Simulation summary

According to vdW-DF-cx, Mg1 Pb1 Se2 [P-3m1] has a lowest optical phonon at the zone centre (negative if imaginary) of 66.45 cm⁻¹.
According to B3LYP, KNaCdO2 [C2/m] has a lowest optical phonon at the zone centre (negative if imaginary) of 52.90 cm⁻¹.
At the PBEsol level, B2 Ga2 In3 P7 [R3m] shows a lowest optical phonon at the zone centre (negative if imaginary) of 37.44 cm⁻¹.
According to PBEsol, TiAg2 [P4/nmm] has a lowest optical phonon at the zone centre (negative if imaginary) of 71.01 cm⁻¹, a resistivity from phonons at 300 K (in the basal plane) of 13.43 μΩ cm, a resistivity from phonons at 300 K (along c) of 17.19 μΩ cm, an electron-phonon coupling constant λ of 0.463 and an electrons' mean free path at 300 K of 12.18 nm.
According to PBEsol, B3 Cr1 [R-3m] (using the ReB3 cell parameters) has a lowest optical phonon at the zone centre (negative if imaginary) of 190.6 cm⁻¹.
According to r²SCAN+rVV10, Ga1 S5 Sb1 Sn2 [R3m] (remark: doubtful: it relaxed to a cell whose proportions differ from the given one's by over 8%) has a lowest optical phonon at the zone centre (negative if imaginary) of 18.66 cm⁻¹.
According to MACE-MPA-0 (machine-learned potential), hexagonal diamond Sn [P63/mmc] (-1.5% biaxial strain in the (0001) plane) has a lowest optical phonon at the zone centre (negative if imaginary) of 32.81 cm⁻¹.
According to WC, L12 Ag3In (uniaxial strain ∥ [111]: -1%) (remark: doubtful: the k-mesh, or the interpolation on it, may be too coarse) has a lowest optical phonon at the zone centre (negative if imaginary) of 99.74 cm⁻¹.